First-principles data

Crystal & Case & Theory & Remark & Result \\
\hline
aqueous cleavage of the Si-Si bond of SiH3-SiH3 (a cluster model of silicon) by HO2⁻ (keeping its O-O bond) & 3 further explicit waters, etchant at 1 mol/L, associative path & LC-ωPBE-D3(BJ)/SMD//B3LYP-D4 & this method missed its lab check & relative Gibbs energy of the pre-reactive complex (25 °C, separated reactants as zero) 29.5 kJ mol⁻¹; Gibbs free energy of the first transition state (Si-O bond formation) relative to the separated reactants at 25 °C 33.2 kJ mol⁻¹; G$_{rel}$ of the 1st intermediate (adduct, T = 25 °C, referenced to separated reactants) 26.3 kJ mol⁻¹; ΔG(separated reactants → Int2) at 25 °C, with the bond cleaved and a new substituent on the central atom 65.6 kJ mol⁻¹; G$_{rel}$ of the 3rd TS (2 H transfers, T = 25 °C, separated reactants as reference) 75.2 kJ mol⁻¹; ΔG(separated reactants → product complex) at 25 °C -54.3 kJ mol⁻¹ \\
Si-N hydrolysis in SiF$_{3}$-N(SiH$_{3}$)$_{2}$ (SiN cluster model, aqueous, ethylenediamine-assisted) & 3 further explicit waters, etchant at 1 mol/L, associative path & ωB97M-V/C-PCM//B3LYP-D4 & this method missed its lab check & relative Gibbs energy of the pre-reactive complex (25 °C, separated reactants as zero) 23.8 kJ mol⁻¹; G$_{rel}$ of the 1st intermediate (adduct, T = 25 °C, referenced to separated reactants) 3.7 kJ mol⁻¹; Gibbs free energy of the second intermediate (adduct) relative to the separated reactants at 25 °C -53.9 kJ mol⁻¹; relative Gibbs energy of TS3 at 25 °C (Si-O bond formation and H transfer, separated reactants = 0) -12.1 kJ mol⁻¹; ΔG(INT3, adduct) vs. separated reactants at 25 °C -24.7 kJ mol⁻¹; ΔG‡ of TS4 (H transfer) measured from the separated reactants at 25 °C -5.9 kJ mol⁻¹ \\
Si cluster model SiH(SiH$_{3}$)$_{2}$-H undergoing Si-H oxidation by aqueous HO$_{2}$⁻ & 1 further explicit water, etchant at 1 mol/L, multistep oxidation & ωB97M-V/SMD//B3LYP-D4 & this method missed its lab check; with so few waters the separated reactants lie too high, so the etchant seems too reactive & relative Gibbs energy of the pre-reactive complex (25 °C, separated reactants as zero) 25.4 kJ mol⁻¹; free energy ΔG of the reaction intermediate referenced to infinitely separated reactants (adduct, 25 °C) 9.6 kJ mol⁻¹; ΔG(separated reactants → product complex) at 25 °C -413.4 kJ mol⁻¹ \\
Si–Si bond cleavage in the silicon cluster model Si(SiH$_{3}$)F$_{2}$-SiH$_{3}$ by HF and H$_{3}$O⁺ in aqueous solution & 3 further explicit waters, etchant at 1 mol/L, its parts already together, associative path & PBE0-D3(BJ)/SMD//B3LYP-D4 & this method missed its lab check & relative Gibbs energy of the pre-reactive complex (25 °C, separated reactants as zero) 30.0 kJ mol⁻¹; ΔG$_{TS1}$ referenced to the separate reactants (Si–F bond making and H transfer, T = 25 °C) 49.9 kJ mol⁻¹; free energy ΔG of the reaction intermediate referenced to infinitely separated reactants (adduct, 25 °C) 48.0 kJ mol⁻¹; G$_{rel}$(TS2) for Si-Si scission and H transfer (T = 25 °C, isolated reactants = 0) 114.3 kJ mol⁻¹; ΔG(separated reactants → product complex) at 25 °C -71.7 kJ mol⁻¹ \\
the aqueous cleavage of the Si-O bond of Si(OSiH3)(OH)2-OSiH3 (a cluster model of SiO2) by F⁻ & 3 further explicit waters, etchant at 1 mol/L, associative path & r²SCAN-D4/SMD//B3LYP-D4 & this method missed its lab check & relative Gibbs energy of the pre-reactive complex (25 °C, separated reactants as zero) 8.6 kJ mol⁻¹; Gibbs free energy of the first transition state (Si-F bond formation) relative to the separated reactants at 25 °C 29.6 kJ mol⁻¹; free energy ΔG of the reaction intermediate referenced to infinitely separated reactants (adduct, 25 °C) 22.8 kJ mol⁻¹; free energy of the second transition state (Si–O bond breaking) relative to the isolated reactants at 25 °C 54.9 kJ mol⁻¹; ΔG(separated reactants → product complex) at 25 °C 22.9 kJ mol⁻¹ \\
the aqueous cleavage of the Ga-O bond of Ga(OH)2(H2O)-OGa(OH)2(H2O) (a cluster model of Ga2O3) by oxalic acid & 3 further explicit waters, etchant at 1 mol/L, a path on which the metal first binds the new group & LC-ωPBE-D3(BJ)/SMD//B3LYP-D4 & this method missed its lab check; includes the metal's uptake of water; the metal may hold too few waters; forms with a further bridge, which can be much lower, were left out & relative Gibbs energy of the pre-reactive complex (25 °C, separated reactants as zero) -3.9 kJ mol⁻¹; Gibbs free energy of the first transition state (Ga-O bond formation) relative to the separated reactants at 25 °C 12.7 kJ mol⁻¹; free-energy difference at 25 °C (first intermediate, with the bond intact and a non-water entering group attached to the metal, minus separated reactants) -17.6 kJ mol⁻¹; relative free energy of the bond-intact second intermediate bearing a new non-aqua ligand on the metal (25 °C, sum of isolated reactants set to zero) -71.8 kJ mol⁻¹; ΔG(isolated reactants → TS3) at 25 °C with Ga-O bond breaking and H transfer in TS3 -15.7 kJ mol⁻¹; ΔG(separated reactants → product complex) at 25 °C -49.2 kJ mol⁻¹ \\
the aqueous cleavage of the Al-N bond of [Al(OH)3-NH2]⁻ (a cluster model of AlN in an alkali) by F⁻ & 3 further explicit waters, etchant at 1 mol/L, a path on which the metal first binds the new group & LC-ωPBE-D3(BJ)/SMD//B3LYP-D4 & this method missed its lab check; continuum solvation is poor at so high a charge; includes the metal's uptake of water; the metal may hold too few waters & relative Gibbs energy of the pre-reactive complex (25 °C, separated reactants as zero) -6.6 kJ mol⁻¹; Gibbs free energy of the first transition state (Al-F bond formation) relative to the separated reactants at 25 °C 36.3 kJ mol⁻¹; Gibbs free energy change from the separated reactants to the bond-intact intermediate bearing a new non-water ligand on the metal center at 25 °C -0.3 kJ mol⁻¹; free energy of the second transition state (Al–N bond breaking) relative to the isolated reactants at 25 °C 12.7 kJ mol⁻¹; ΔG(separated reactants → product complex) at 25 °C -6.5 kJ mol⁻¹ \\
the aqueous cleavage of the Si-Si bond of SiH2(SiH3)-SiH3 (a cluster model of silicon) by water (helped by H3PO4) & 3 further explicit waters, etchant at 1 mol/L, direct path with no adduct & r²SCAN-D4/SMD//B3LYP-D4 & this method missed its lab check & relative Gibbs energy of the pre-reactive complex (25 °C, separated reactants as zero) 27.1 kJ mol⁻¹; Gibbs free energy of the transition state (Si–O formation, Si–Si cleavage and 3 H transfers) relative to the separated reactants at 25 °C 139.7 kJ mol⁻¹; ΔG(separated reactants → product complex) at 25 °C -23.0 kJ mol⁻¹ \\
oxidation of the Si-H bond in the SiGe cluster model Si(GeH$_{3}$)$_{2}$F-H by aqueous peracetic acid & 3 further explicit waters, etchant at 1 mol/L, multistep oxidation & PBE0-D3(BJ)/SMD//B3LYP-D4 & this method missed its lab check & relative Gibbs energy of the pre-reactive complex (25 °C, separated reactants as zero) 25.8 kJ mol⁻¹; first transition-state Gibbs energy referenced to infinitely separated reactants (silicon–oxygen bond formation and 2 hydrogen transfers, 25 °C) 43.6 kJ mol⁻¹; free energy ΔG of the reaction intermediate referenced to infinitely separated reactants (adduct, 25 °C) 39.7 kJ mol⁻¹; Gibbs free energy of TS2 (H–O formation, Si–H and O–O cleavage, H transfer) relative to the separated reactants at 25 °C 76.7 kJ mol⁻¹; ΔG(separated reactants → product complex) at 25 °C -416.6 kJ mol⁻¹ \\
HF$_{2}$⁻-mediated Si–Sn bond scission in the SiGeSn model cluster SiF$_{3}$-SnH$_{3}$ in water & 3 further explicit waters, etchant at 1 mol/L, associative path & LC-ωPBE-D3(BJ)/SMD//B3LYP-D4 & this method missed its lab check & relative Gibbs energy of the pre-reactive complex (25 °C, separated reactants as zero) 23.7 kJ mol⁻¹; G$_{rel}$ of the 1st intermediate (adduct, T = 25 °C, referenced to separated reactants) -6.6 kJ mol⁻¹; ΔG‡ of TS2 (Si–F bond making with H transfer, 25 °C) measured from the separated reactants 13.3 kJ mol⁻¹; Gibbs free energy of the second intermediate (adduct) relative to the separated reactants at 25 °C -4.1 kJ mol⁻¹; relative Gibbs energy of TS3 (Si-Sn scission, 25 °C, separated reactants = 0) 18.0 kJ mol⁻¹; relative free energy ΔG of the bond-cleaved intermediate Int3 bearing a new group on the centre at 25 °C (separated reactants taken as zero) 4.8 kJ mol⁻¹ \\
the aqueous cleavage of the Si-Sb bond of SiH2(OH)-SbH2 (a cluster model of antimony-doped silicon) by water & 3 further explicit waters, in pure water, direct path with no adduct & ωB97M-V/SMD//B3LYP-D4 & this method missed its lab check & relative Gibbs energy of the pre-reactive complex (25 °C, separated reactants as zero) 16.0 kJ mol⁻¹; ΔG‡(TS1) from separated reactants for Si–O formation, Si–Sb cleavage and H transfer at 25 °C 62.2 kJ mol⁻¹; Gibbs energy with respect to the infinitely separated reactants of the intermediate with the bond cleaved and a new group attached to the centre at 25 °C 39.3 kJ mol⁻¹; TS2 free energy referenced to the free reactants (H-transfer step, T = 25 °C) 40.2 kJ mol⁻¹; ΔG(separated reactants → product complex) at 25 °C -63.5 kJ mol⁻¹ \\
hydrolytic cleavage in water of the germanium–hydrogen bond of germanium modeled as a Ge(GeH$_{3}$)$_{3}$–H cluster & 3 further explicit waters, in pure water, direct path with no adduct & r²SCAN-D4/SMD//B3LYP-D4 & this method missed its lab check & relative Gibbs energy of the pre-reactive complex (25 °C, separated reactants as zero) 18.6 kJ mol⁻¹; Gibbs energy of the activated complex minus that of the isolated reactants at 25 °C (Ge–O formation and Ge–H rupture with 4-fold hydrogen transfer) 177.2 kJ mol⁻¹; ΔG(separated reactants → product complex) at 25 °C 16.3 kJ mol⁻¹ \\
hydrolysis of the Si–H bond of Si(OH)$_{2}$F-H in water & 3 further explicit waters, in pure water, associative path & DLPNO-CCSD(T)/CBS//B3LYP-D4 plus ωB97M-V/SMD solvation & this method missed its lab check & relative Gibbs energy of the pre-reactive complex (25 °C, separated reactants as zero) 11.8 kJ mol⁻¹; first transition-state Gibbs energy referenced to infinitely separated reactants (silicon–oxygen bond formation and 2 hydrogen transfers, 25 °C) 78.7 kJ mol⁻¹; free energy ΔG of the reaction intermediate referenced to infinitely separated reactants (adduct, 25 °C) 71.5 kJ mol⁻¹; Gibbs free energy ΔG at 25 °C of the second transition state, in which the Si–H bond breaks and hydrogen is transferred, referenced to infinitely separated reactants 93.7 kJ mol⁻¹; ΔG(separated reactants → product complex) at 25 °C -70.0 kJ mol⁻¹ \\
the aqueous cleavage of the Ti-O bond of Ti(OH)3-OTi(OH)3 (a cluster model of TiO2) by NH3 & 3 further explicit waters, etchant at 1 mol/L, a path on which the metal first binds the new group & PBE0-D3(BJ)/SMD//B3LYP-D4 & this method missed its lab check; includes the metal's uptake of water; the metal may hold too few waters; forms with a further bridge, which can be much lower, were left out & relative Gibbs energy of the pre-reactive complex (25 °C, separated reactants as zero) -19.7 kJ mol⁻¹; Gibbs free energy of the first transition state (Ti-N bond formation) relative to the separated reactants at 25 °C 27.9 kJ mol⁻¹; free-energy difference at 25 °C (first intermediate, with the bond intact and a non-water entering group attached to the metal, minus separated reactants) 1.7 kJ mol⁻¹; TS2 free energy referenced to the free reactants (H-transfer step, T = 25 °C) 36.0 kJ mol⁻¹; relative free energy of the bond-intact second intermediate bearing a new non-aqua ligand on the metal (25 °C, sum of isolated reactants set to zero) 23.1 kJ mol⁻¹; relative Gibbs energy of TS3 (Ti-O scission, 25 °C, separated reactants = 0) 48.1 kJ mol⁻¹ \\
joint attack of aqueous H$_{3}$PO$_{4}$ and H$_{3}$O⁺ on cluster-modeled low-k organosilicate (Si(CH$_{3}$)$_{3}$-OSiH$_{3}$) with Si-O bond rupture & 3 further explicit waters, etchant at 1 mol/L, its parts already together, direct path with no adduct & ωB97M-V/SMD//B3LYP-D4 & this method missed its lab check & relative Gibbs energy of the pre-reactive complex (25 °C, separated reactants as zero) 24.8 kJ mol⁻¹; Gibbs energy at 25 °C of the activated complex (forming Si···O, breaking Si···O, transfer of 2 H) minus that of the isolated reactants 84.3 kJ mol⁻¹; ΔG(separated reactants → product complex) at 25 °C 19.2 kJ mol⁻¹ \\
aqueous cleavage of the B-O bond of B(OH)2-OSi(OH)3 (a cluster model of borosilicate glass) by OH⁻ with N(CH3)4⁺ & 3 further explicit waters, etchant at 1 mol/L, its parts already together, associative path & LC-ωPBE-D3(BJ)/SMD//B3LYP-D4 & this method missed its lab check & relative Gibbs energy of the pre-reactive complex (25 °C, separated reactants as zero) -26.2 kJ mol⁻¹; ΔG$_{TS1}$ referenced to the separate reactants (B–O bond making and H transfer, T = 25 °C) 7.2 kJ mol⁻¹; free energy ΔG of the reaction intermediate referenced to infinitely separated reactants (adduct, 25 °C) -31.1 kJ mol⁻¹; free energy of the second transition state (B–O bond breaking) relative to the isolated reactants at 25 °C 7.0 kJ mol⁻¹; ΔG(separated reactants → product complex) at 25 °C -29.0 kJ mol⁻¹ \\
aqueous etching reaction in which HF acts with ethanoic acid to split the Si–N bond of Si(NH$_{2}$)$_{3}$-N(SiH$_{3}$)$_{2}$ (a model cluster for Si3N4) & 3 further explicit waters, etchant at 1 mol/L, its parts already together, associative path & ωB97M-V/C-PCM//B3LYP-D4 & this method missed its lab check & relative Gibbs energy of the pre-reactive complex (25 °C, separated reactants as zero) 10.5 kJ mol⁻¹; Gibbs free energy of the first transition state (Si-F bond formation) relative to the separated reactants at 25 °C 19.0 kJ mol⁻¹; G$_{rel}$ of the 1st intermediate (adduct, T = 25 °C, referenced to separated reactants) -34.1 kJ mol⁻¹; Gibbs free energy of the second intermediate (adduct) relative to the separated reactants at 25 °C -48.2 kJ mol⁻¹; TS3 free energy referenced to the free reactants (Si-O bond making, 25 °C) -19.1 kJ mol⁻¹; ΔG(INT3, adduct) vs. separated reactants at 25 °C -37.4 kJ mol⁻¹ \\
oxidation of the Si-H bond in the SiGe cluster model SiH$_{2}$(GeH$_{3}$)-H by aqueous peracetic acid & 3 further explicit waters, etchant at 1 mol/L, multistep oxidation & ωB97M-V/SMD//B3LYP-D4 & this method missed its lab check & relative Gibbs energy of the pre-reactive complex (25 °C, separated reactants as zero) 23.7 kJ mol⁻¹; free energy ΔG of the reaction intermediate referenced to infinitely separated reactants (adduct, 25 °C) 89.7 kJ mol⁻¹; Gibbs free energy of TS2 (H–O formation, Si–H and O–O cleavage, H transfer) relative to the separated reactants at 25 °C 137.8 kJ mol⁻¹; ΔG(separated reactants → product complex) at 25 °C -396.1 kJ mol⁻¹ \\
cleavage of the Si–Si bond in the Si cluster model Si(OH)$_{3}$-SiH$_{3}$ by aqueous HF$_{2}$⁻ & 3 further explicit waters, etchant at 1 mol/L, associative path & r²SCAN-D4/SMD//B3LYP-D4 & this method missed its lab check & relative Gibbs energy of the pre-reactive complex (25 °C, separated reactants as zero) 1.6 kJ mol⁻¹; Gibbs free energy of the first transition state (Si-F bond formation) relative to the separated reactants at 25 °C 41.8 kJ mol⁻¹; free energy ΔG of the reaction intermediate referenced to infinitely separated reactants (adduct, 25 °C) 24.5 kJ mol⁻¹; G$_{rel}$(TS2) for Si-Si scission and H transfer (T = 25 °C, isolated reactants = 0) 48.0 kJ mol⁻¹; ΔG(separated reactants → product complex) at 25 °C -123.4 kJ mol⁻¹ \\
Si-O bond breaking by F⁻(aq) in a cluster model of hydrogen silsesquioxane (SiH(OH)$_{2}$-OSiH$_{3}$) & 3 further explicit waters, etchant at 1 mol/L, associative path & DLPNO-CCSD(T)/CBS//B3LYP-D4 plus ωB97M-V/SMD solvation & this method missed its lab check & relative Gibbs energy of the pre-reactive complex (25 °C, separated reactants as zero) 21.1 kJ mol⁻¹; Gibbs free energy of the first transition state (Si-F bond formation) relative to the separated reactants at 25 °C 40.2 kJ mol⁻¹; free energy ΔG of the reaction intermediate referenced to infinitely separated reactants (adduct, 25 °C) 24.7 kJ mol⁻¹; free energy of the second transition state (Si–O bond breaking) relative to the isolated reactants at 25 °C 55.3 kJ mol⁻¹; ΔG(separated reactants → product complex) at 25 °C 37.0 kJ mol⁻¹ \\
H$_{2}$O$_{2}$-mediated oxidation of the SiGe model compound Si(GeH$_{3}$)F$_{2}$–H at the Si–H bond in water & 3 further explicit waters, etchant at 1 mol/L, multistep oxidation & r²SCAN-D4/SMD//B3LYP-D4 & this method missed its lab check & relative Gibbs energy of the pre-reactive complex (25 °C, separated reactants as zero) 24.8 kJ mol⁻¹; ΔG$_{TS1}$ referenced to the separate reactants (Si–O bond making and H transfer, T = 25 °C) 24.6 kJ mol⁻¹; free energy ΔG of the reaction intermediate referenced to infinitely separated reactants (adduct, 25 °C) 21.0 kJ mol⁻¹; Gibbs free energy of TS2 (H–O formation, Si–H and O–O cleavage, H transfer) relative to the separated reactants at 25 °C 31.8 kJ mol⁻¹; ΔG(separated reactants → product complex) at 25 °C -441.8 kJ mol⁻¹ \\
wet-etch step in which aqueous F⁻ breaks the Si-O bond of the SiO$_{2}$ cluster model Si(OH)$_{3}$-OSiH$_{3}$ & 1 further explicit water, etchant at 1 mol/L, associative path & r²SCAN-D4/SMD//B3LYP-D4 & this method missed its lab check; with so few waters the separated reactants lie too high, so the etchant seems too reactive & relative Gibbs energy of the pre-reactive complex (25 °C, separated reactants as zero) -26.5 kJ mol⁻¹; Gibbs free energy of the first transition state (Si-F bond formation) relative to the separated reactants at 25 °C -1.4 kJ mol⁻¹; free energy ΔG of the reaction intermediate referenced to infinitely separated reactants (adduct, 25 °C) -20.9 kJ mol⁻¹; free energy of the second transition state (Si–O bond breaking) relative to the isolated reactants at 25 °C 10.5 kJ mol⁻¹; ΔG(separated reactants → product complex) at 25 °C -15.7 kJ mol⁻¹ \\
Al–O scission reaction between HCl and a water-solvated aluminum silicate cluster (Al(OH)$_{2}$(H$_{2}$O)-OSi(OH)$_{3}$) & 3 further explicit waters, etchant at 1 mol/L, its parts already together, a path on which the metal first binds the new group & ωB97M-V/SMD//B3LYP-D4 & this method missed its lab check; includes the metal's uptake of water; the metal may hold too few waters; forms with a further bridge, which can be much lower, were left out & relative Gibbs energy of the pre-reactive complex (25 °C, separated reactants as zero) -27.6 kJ mol⁻¹; Gibbs free energy of the first transition state (Al-Cl bond formation) relative to the separated reactants at 25 °C -20.7 kJ mol⁻¹; free-energy difference at 25 °C (first intermediate, with the bond intact and a non-water entering group attached to the metal, minus separated reactants) -29.9 kJ mol⁻¹; TS2 free energy referenced to the free reactants (H-transfer step, T = 25 °C) 6.4 kJ mol⁻¹; relative free energy of the bond-intact second intermediate bearing a new non-aqua ligand on the metal (25 °C, sum of isolated reactants set to zero) 1.5 kJ mol⁻¹; relative Gibbs energy of TS3 (Al-O scission, 25 °C, separated reactants = 0) 12.3 kJ mol⁻¹ \\
Si–N bond cleavage by HF together with H$_{3}$O⁺ in the silicon nitride cluster model Si(NH$_{2}$)F$_{2}$-NH$_{2}$ in aqueous solution & 3 further explicit waters, etchant at 1 mol/L, its parts already together, associative path & DLPNO-CCSD(T)/CBS//B3LYP-D4 plus ωB97M-V/SMD solvation & this method missed its lab check & relative Gibbs energy of the pre-reactive complex (25 °C, separated reactants as zero) 14.1 kJ mol⁻¹; G$_{rel}$ of the 1st intermediate (adduct, T = 25 °C, referenced to separated reactants) -58.7 kJ mol⁻¹; Gibbs free energy of the second intermediate (adduct) relative to the separated reactants at 25 °C -63.3 kJ mol⁻¹; ΔG(INT3, adduct) vs. separated reactants at 25 °C -99.2 kJ mol⁻¹; TS3 free energy referenced to the free reactants (Si-O bond making, 25 °C) -92.1 kJ mol⁻¹; relative Gibbs energy of intermediate 4 (adduct, 25 °C, separated reactants taken as zero) -147.6 kJ mol⁻¹ \\